Simulation summary

Q: What does r²SCAN give for Pt_Au in Nb-Rh-Au compound Nb6RhAu [Pm-3] (1 in 4)?
A: The energy of substitution is -1.28 eV.

Q: What does TASK give for a neutral As vacancy (next to 3 Al and 1 Ga) in GaAl3PAs3 [P3m1] (32-atom cell)?
A: The maximum site-projected spin moment is 0.114 Bohr magnetons.

Task: estimate the PET-OMat-S (machine-learned potential) result for Al_Sn in Ag2MnSnS4 (silver manganese tin sulfide) [I-42m] (1 in 4).
Answer: energy of substitution -1.54 eV

Task: estimate the DD-r²SCANH result for Pb_Al in chalcopyrite silver aluminum selenide [I-42d] (1 in 10).
Answer: computed width of the largest electronic gap close to E_F 1.154 eV, total magnetization of the cell 1 Bohr magnetons and maximum site-projected spin moment 0.127 Bohr magnetons
Experimentally, undoped AgAlSe2 (chalcopyrite, I-42d) has a band gap of 2.55 eV.